{"compound": "orthorhombic MgLa2Zn4Si3", "space_group": "No. 21", "system": "Al on the Si site (4-fold site), on 1 of 9 sublattice sites", "method": "vdW-DF3-opt2", "N(E) within ~0.4 eV of EF [states/eV per atom]": 0.303}
{"compound": "tetragonal PuPb2", "space_group": "No. 141", "system": "neutral C at an interstitial site, 24-atom host supercell", "method": "GGA-PBEsol", "N(E) within ~0.4 eV of EF [states/eV per atom]": 2.242, "degree of spin polarisation around EF [%]": 74.77, "net μ_spin per cell [μB]": 43.4, "largest local spin magnetic moment μ_spin [μB]": 5.221}
{"compound": "hexagonal Pt6Pd2Cu", "space_group": "No. 187", "system": "Ir on the Pt site (next to 3 Pd and 9 Pt), 16.7% Ir doping", "method": "rVV10", "N(E) within ~0.4 eV of EF [states/eV per atom]": 1.424}
{"compound": "rhombohedral Sc4C2Bi", "space_group": "No. 166", "method": "HISS", "N(E) within ~0.4 eV of EF [states/eV per atom]": 0.402}